First-principles data

Cr₂Au₃Cu (P4/mmm)
functional: PET-OMat-S (machine-learned potential)
remark: not the ground state
lowest optical-branch frequency at the BZ center (negative for an imaginary mode): 64.42 cm-1